Within B3LYP-D4/C-PCM with 12 explicit outer waters, [Ti(PO4)(OH)3(H2O)]²⁻ in aqueous solution (octahedral, singlet, ligand bound by 2 phosphoryl O; ligand, in any protonation state: phosphate) is found to have an average Ti–O(phosphoryl) bond length of 2.067 Å, a ⟨r(Ti–OOH)⟩ of 1.848 Å, a Ti–water bond distance (avg.) of 2.460 Å, a nHB donated to outer-shell waters of 4 and a hydrogen-bond number NHB (donor: outer waters, acceptor: solute) of 9.